Computed values

According to RPBE//rev-vdW-DF2, I(ads) on CoSi$_2$(111) (Si termination, Cl precoverage 9.0 nm⁻²) (1.12 nm² cell) (remark: the same calculation in rev-vdW-DF2 missed its lab check on clean surfaces; the surface itself rearranges; the layer rearranges into a higher form than its reference, and a lower one may exist; may include a further rebuilding of the surface) has an adsorption energy (negative if bound) of -0.28 eV and a change in adsorption energy from the clean surface (positive if weaker) of 1.69 eV. According to rev-vdW-DF2, Ir(acac)(CO)2 adsorbed on Ir(211) precovered with 7.7 CO per nm² (1.82 nm² cell, acac: acetylacetonate) (remark: this method missed its lab check on clean surfaces; an adsorbed state may be short-lived; it may split as it lands) has an adsorption energy (negative if bound) of -2.03 eV and a change in adsorption energy from the clean surface (positive if weaker) of 2.33 eV. According to rev-vdW-DF2, TiBr4 adsorbed on Al-terminated Al3Ti(110) precovered with 5.7 C2H5 per nm² (1.4 nm² cell) (remark: this method missed its lab check on clean surfaces) has an adsorption energy (negative if bound) of -0.39 eV. At the optB88-vdW//rev-vdW-DF2 level, (CH3)3CNH2 adsorbed on Ru(0001) precovered with 1.3 cod per nm² (1.59 nm² cell, cod: 1,5-cyclooctadiene) (remark: the same calculation in rev-vdW-DF2 missed its lab check on clean surfaces) shows an adsorption energy (negative if bound) of -1.35 eV. According to rev-vdW-DF2, Py adsorbed on bare IrO$_2$(110) (coverage 0.83 per nm², intact) (remark: the same calculation in r2SCAN+rVV10 missed its lab check; the thin slab distorts) has an adsorption energy (negative if bound) of -2.66 eV. At the rev-vdW-DF2//r2SCAN+rVV10 level, SiMe3(OH) adsorbed on bare monoclinic ZrO2(-111) (coverage 0.75 per nm², intact) (remark: not checked against measurements; at best metastable, as a reacted form is lower in r2SCAN+rVV10) shows an adsorption energy (negative if bound) of -1.50 eV. According to HSE06-D3//r2SCAN+rVV10, SiF$_4$/a-HfO$_2$ (6.7 F nm⁻²) (coverage 0.84 per nm², intact) (remark: not checked against measurements; one small patch, and a learned potential made the glass; the surface is metastable, as it has a lower form; a bond of the surface opens) has an adsorption energy (negative if bound) of -0.90 eV. At the ωB97M-V//r2SCAN+rVV10 level, SiH2(NEt2)2 adsorbed on bare β-Ga2O3(010) (coverage 0.49 per nm², intact) (remark: not checked against measurements; partly dissociated, with a bond stretched by over 18%; the surface is metastable, as it has a lower form; at best metastable, as a reacted form is lower in r2SCAN+rVV10) shows an adsorption energy (negative if bound) of -3.09 eV. According to ωB97M-V//r2SCAN+rVV10, CF$_2$ on α-cristobalite SiO$_2$(101) with 4.9 Cl/nm² (coverage 0.61 per nm², intact) (remark: not checked against measurements; at best metastable, as a reacted form is lower in r2SCAN+rVV10) has an adsorption energy (negative if bound) of -0.23 eV. According to r2SCAN+rVV10, adsorbed N$_2$O on bare Ni(111) (coverage 1.20 per nm², intact) (remark: this method missed its lab check; at best metastable, as a reacted form is lower in r2SCAN+rVV10) has an adsorption energy (negative if bound) of -0.91 eV. At the rev-vdW-DF2 level, atomic I adsorbed on Si-terminated C54-TiSi2(111) precovered with 4.4 CH3CH(CH3)O per nm² (1.36 nm² cell) (remark: this method missed its lab check on clean surfaces; the surface itself rearranges; the layer rearranges into a higher form than its reference, and a lower one may exist; the layer has a lower arrangement that the search missed; the search may have missed a lower arrangement of the layer) shows an adsorption energy (negative if bound) of -2.08 eV and a change in adsorption energy from the clean surface (positive if weaker) of 0.39 eV. At the RPBE//rev-vdW-DF2 level, Rh(CH$_2$CHCH$_2$)$_3$ adsorbed on CO-precovered Rh(111) with 7.6 CO per nm² (1.57 nm² cell) (remark: the same calculation in rev-vdW-DF2 missed its lab check on clean surfaces; an adsorbed state may be short-lived) shows an adsorption energy (negative if bound) of 0.11 eV.